First-principles data

Crystal, Symmetry, Functional, Result
RhPtCuIn, F4̄3m, r²SCAN, occupation n_4d per Rh atom 8.5; normalized first moment of the occupied Rh 4d projected density of states about E_F -1.93 eV; occupation n_5d per Pt atom 9.1; normalized first moment of the occupied Pt 5d projected density of states about E_F -3.21 eV; occupation n_3d per Cu atom 9.7; normalized first moment of the occupied Cu 3d projected density of states about E_F -2.20 eV
PbSn₂Cl₆, P2₁/c, r2SCAN+rVV10, occupation n_6s per Pb atom 2.0; Pb 6s-band center vs. VBM (occupied states) -6.50 eV; occupation n_6p per Pb atom 1.2; occupation n_5s per Sn atom 1.9; Sn 5s-band center vs. VBM (occupied states) -4.16 eV; occupation n_5p per Sn atom 1.4
C₁₅H₁₇N₃O₄, P1̄, r2SCAN+rVV10, occupation n_2p per C atom 2.7; C 2p-band center vs. VBM (occupied states) -5.26 eV; occupation n_1s per H atom 0.6; H 1s-band center vs. VBM (occupied states) -6.03 eV; occupation n_2p per O atom 4.4; O 2p-band center vs. VBM (occupied states) -4.38 eV
Ca3Mg2Ag3, P63/mcm, r²SCAN, occupation n_4d per Ag atom 9.9; normalized first moment of the occupied Ag 4d projected density of states about E_F -5.17 eV
C8H4Cu2IN5, C2/c, r2SCAN+rVV10, occupation n_1s per H atom 0.7; H 1s-band center vs. VBM (occupied states) -7.13 eV; occupation n_5p per I atom 5.5; I 5p-band center vs. VBM (occupied states) -2.69 eV
Y3Co8Ga, R3m, r²SCAN, occupation n_4p per Ga atom 2.6; normalized first moment of the occupied Ga 4p projected density of states about E_F -3.12 eV
Ba₄InReO₈, Cmmm, r²SCAN, occupation n_5d per Re atom 4.3; Re 5d-band center vs. VBM (occupied states) -4.70 eV; occupation n_2p per O atom 5.1; O 2p-band center vs. VBM (occupied states) -3.78 eV
Tl₃Cd₂MnF₉, P3̄m1, r2SCAN+U, occupation n_6s per Tl atom 1.9; Tl 6s-band center vs. VBM (occupied states) -3.82 eV; occupation n_6p per Tl atom 0.4; Tl 6p-band center vs. VBM (occupied states) -4.43 eV; occupation n_4d per Cd atom 9.9; Cd 4d-band center vs. VBM (occupied states) -7.10 eV
RbLuMgS₃, Cmcm, r2SCAN+rVV10, occupation n_4p per Rb atom 6.0; Rb 4p-band center vs. VBM (occupied states) -9.96 eV; occupation n_5d per Lu atom 1.9; occupation n_4f per Lu atom 14; Lu 4f-band center vs. VBM (occupied states) -3.57 eV; occupation n_3p per S atom 5.1
Ti5Ga2As, Amm2, r²SCAN, occupation n_4s per As atom 1.5; normalized first moment of the occupied As 4s projected density of states about E_F -12.14 eV; occupation n_4p per As atom 3.8; normalized first moment of the occupied As 4p projected density of states about E_F -4.18 eV
NiAu₄Zn₃, P4/mmm, r²SCAN, occupation n_3d per Ni atom 9.0; normalized first moment of the occupied Ni 3d projected density of states about E_F -1.05 eV; occupation n_5d per Au atom 9.8; normalized first moment of the occupied Au 5d projected density of states about E_F -5.05 eV; occupation n_3d per Zn atom 10; normalized first moment of the occupied Zn 3d projected density of states about E_F -7.91 eV
PdPt₄Te₈, R3̄m, r2SCAN+rVV10, occupation n_5p per Te atom 4.1; normalized first moment of the occupied Te 5p projected density of states about E_F -3.66 eV
LiBaBO3, P21/c, r²SCAN, occupation n_5p per Ba atom 5.9; Ba 5p-band center vs. VBM (occupied states) -10.69 eV; occupation n_2p per B atom 1.1; B 2p-band center vs. VBM (occupied states) -3.99 eV; occupation n_2p per O atom 5.2; O 2p-band center vs. VBM (occupied states) -2.36 eV
W₁₂SiB₆, Im3̄, r²SCAN, occupation n_5d per W atom 4.9; normalized first moment of the occupied W 5d projected density of states about E_F -3.04 eV; occupation n_3p per Si atom 2.9; normalized first moment of the occupied Si 3p projected density of states about E_F -4.77 eV; occupation n_2p per B atom 2.6; normalized first moment of the occupied B 2p projected density of states about E_F -4.78 eV
RbGeB₃O₇, Pna2₁, r²SCAN, occupation n_4p per Rb atom 6.0; Rb 4p-band center vs. VBM (occupied states) -8.09 eV; occupation n_4s per Ge atom 0.6; Ge 4s-band center vs. VBM (occupied states) -7.83 eV; occupation n_4p per Ge atom 1.0; Ge 4p-band center vs. VBM (occupied states) -4.50 eV
LaBN2, P-1, r²SCAN, occupation n_2p per N atom 4.0; N 2p-band center vs. VBM (occupied states) -2.46 eV